Simulation summary

Within transition-state theory on HSE06-D3(BJ)//r2SCAN+rVV10, the reaction O-SiMe2(NMe2)* + NH2 → O-SiMe(NMe2)(CH2)* + NH3 (hydrogen abstraction by a radical; following O-H* + SiMe2(NMe2)2 → O-SiMe2(NMe2)* + HNMe2; the grafted Si is bonded to one O of the surface) on hydroxylated α-cristobalite SiO2(101) with 4.9 single silanols per nm² (surface cell area 1.63 nm²) (remark: not checked against measurements; depends on whether the radical takes a hydrogen bond) is found to have a log10(k/s⁻¹) from the adsorbed state at 300 °C of 9.0. Within transition-state theory on r2SCAN+rVV10, the reaction SiH3CH3(g) → SiH3* + CH3* (dissociative adsorption) at two bonded surface atoms (bare Si and bare Si) on Si(110) surface with its remaining dangling bonds terminated by H (surface cell area 1.25 nm²) (remark: this method missed its lab check on barriers) is found to have a log10(k/s⁻¹) from the adsorbed state at 800 °C of 6.3 and a log10(k/s⁻¹) from the adsorbed state at 1000 °C of 7.3. The reaction GeH3* + H* → GeH2* + H2(g) (elimination from an adsorbed fragment; the group's H leaves with the other site's H) at two bonded surface atoms (Ge-GeH3 and Ge-H) on Si(110) surface with its remaining dangling bonds terminated by H (surface cell area 1.25 nm²) was studied in transition-state theory on RPBE//r2SCAN+rVV10 (remark: not checked against measurements; may be too high, as the path was followed without spin), where its log10(k/s⁻¹) at 400 °C equals 0.3, its log10(k/s⁻¹) at 600 °C equals 3.2, its log10(k/s⁻¹) at 800 °C equals 5.1 and its log10(k/s⁻¹) at 1000 °C equals 6.4.